formula & space group & case & method & remark & result \\
\hline
cadmium silicon arsenide (CdSiAs$_{2}$) & #160 & (11-20) face, t$_{film}$ = 8.3 Å & DFT-PBE & - & mean nearest-neighbour distance 2.409 Å; slab thickness between the outermost nuclei 7.559 Å; smallest interatomic separation 2.278 Å \\
RuNiSi$_{4}$(101) slab & #123 & t$_{film}$ = 6.4 Å & MACE-MPA-0 (machine-learned potential) & - & surface energy 1.12 J/m2 \\
Ba2AlTaO6 & Fm-3m & neutral Ta vacancy, 40-atom cell, from the pure elements & LAK & doubtful: it includes the strain energy of another functional's geometry & ΔE$_{f}$ 17.89 eV \\
WMoS2Se2 & Pm & sheet, 1 layer & rev-vdW-DF2 & - & formation energy per atom -0.73 eV per atom \\
Li$_{4}$PH(001) slab & #88 & t$_{film}$ = 12.1 Å & DFT-r2SCAN & - & computed E$_{g}$ 1.70 eV \\
ordered Sn$_{0.5}$Si$_{0.5}$O$_{2}$(100) slab & #31 & t$_{film}$ = 5.9 Å & TPSS & doubtful: it includes the strain energy of another functional's geometry & surface energy 0.78 J/m2 \\
ScCu$_{2}$N$_{2}$I & #187 & neutral V$_{\mathrm{Cu}}$, pure-element reservoirs, 24-atom supercell & DFT-r2SCAN & - & ΔE$_{f}$ 1.09 eV \\
WMoGeSi$_{3}$(010) slab & #38 & t$_{film}$ = 6.8 Å & PET-MAD-S 1.6 (machine-learned potential) & - & surface energy 2.01 J/m2 \\